formula	symmetry	system	functional	remark	result
Rb3Nb(O2)4	I-42m	holes	r2SCAN+SOC	The holes are so heavy that they may hop rather than move in bands, which the calculation assumes	Seebeck coefficient S at T = 300 K and doping concentration 1e+18 cm⁻³ 747 μV K⁻¹; Seebeck coefficient S at T = 300 K and doping concentration 1e+19 cm⁻³ 548 μV K⁻¹; Seebeck coefficient S at T = 300 K and doping concentration 1e+20 cm⁻³ 350 μV K⁻¹; Seebeck coefficient S at T = 300 K and doping concentration 1e+21 cm⁻³ 153 μV K⁻¹
CsSnSe3	P-1	holes	r2SCAN+SOC	The undoped crystal's own electrons and holes change the coefficient by 10 μV/K or more up to 10¹⁸ per cm³ at 900 K, and the second set's often at heavier doping and lower temperature too. Those values hang on the gap, and on giving electrons and holes the same relaxation time. r2SCAN usually makes a gap too narrow. HSE06 gives these bands a gap of 1.89 eV	Seebeck coefficient S at T = 300 K and doping concentration 1e+18 cm⁻³ 589 μV K⁻¹; Seebeck coefficient S at T = 300 K and doping concentration 1e+19 cm⁻³ 392 μV K⁻¹; Seebeck coefficient S at T = 300 K and doping concentration 1e+20 cm⁻³ 208 μV K⁻¹; Seebeck coefficient S at T = 300 K and doping concentration 1e+21 cm⁻³ 89 μV K⁻¹
Na5GaGe2	P2_1/m	holes	r2SCAN+SOC	The undoped crystal's own electrons and holes change the coefficient by 10 μV/K or more up to 10¹⁹ per cm³ at 600 K and up to 10²⁰ at 900 K, and the second set's often at heavier doping and lower temperature too. Those values, of which some even have their sign reversed, hang on the gap, and on giving electrons and holes the same relaxation time. r2SCAN usually makes a gap too narrow. HSE06 gives these bands a gap of 0.38 eV	Seebeck coefficient S at T = 300 K and doping concentration 1e+18 cm⁻³ 570 μV K⁻¹; Seebeck coefficient S at T = 300 K and doping concentration 1e+19 cm⁻³ 374 μV K⁻¹; Seebeck coefficient S at T = 300 K and doping concentration 1e+20 cm⁻³ 195 μV K⁻¹; Seebeck coefficient S at T = 300 K and doping concentration 1e+21 cm⁻³ 89 μV K⁻¹
BaTeO3	P2_1/m	holes	HSE06+SOC	-	Seebeck coefficient S at T = 300 K and doping concentration 1e+18 cm⁻³ 701 μV K⁻¹; Seebeck coefficient S at T = 300 K and doping concentration 1e+19 cm⁻³ 502 μV K⁻¹; Seebeck coefficient S at T = 300 K and doping concentration 1e+20 cm⁻³ 304 μV K⁻¹; Seebeck coefficient S at T = 300 K and doping concentration 1e+21 cm⁻³ 106 μV K⁻¹
Na2SeO4	Fddd	holes	HSE06+SOC	The holes are so heavy that they may hop rather than move in bands, which the calculation assumes	Seebeck coefficient S at T = 300 K and doping concentration 1e+18 cm⁻³ 773 μV K⁻¹; Seebeck coefficient S at T = 300 K and doping concentration 1e+19 cm⁻³ 575 μV K⁻¹; Seebeck coefficient S at T = 300 K and doping concentration 1e+20 cm⁻³ 377 μV K⁻¹; Seebeck coefficient S at T = 300 K and doping concentration 1e+21 cm⁻³ 180 μV K⁻¹
MgHgS2	P-4m2	holes	HSE06+SOC	-	Seebeck coefficient S at T = 300 K and doping concentration 1e+18 cm⁻³ 570 μV K⁻¹; Seebeck coefficient S at T = 300 K and doping concentration 1e+19 cm⁻³ 374 μV K⁻¹; Seebeck coefficient S at T = 300 K and doping concentration 1e+20 cm⁻³ 191 μV K⁻¹; Seebeck coefficient S at T = 300 K and doping concentration 1e+21 cm⁻³ 74 μV K⁻¹
SrSi(AsO4)2	C2/m	electrons	r2SCAN+SOC	-	Seebeck coefficient S at T = 300 K and doping concentration 1e+18 cm⁻³ -398 μV K⁻¹; Seebeck coefficient S at T = 300 K and doping concentration 1e+19 cm⁻³ -208 μV K⁻¹; Seebeck coefficient S at T = 300 K and doping concentration 1e+20 cm⁻³ -66 μV K⁻¹
LiLa2HO3	Immm	holes	r2SCAN+SOC	-	Seebeck coefficient S at T = 300 K and doping concentration 1e+18 cm⁻³ 579 μV K⁻¹; Seebeck coefficient S at T = 300 K and doping concentration 1e+19 cm⁻³ 381 μV K⁻¹; Seebeck coefficient S at T = 300 K and doping concentration 1e+20 cm⁻³ 183 μV K⁻¹; Seebeck coefficient S at T = 300 K and doping concentration 1e+21 cm⁻³ 32 μV K⁻¹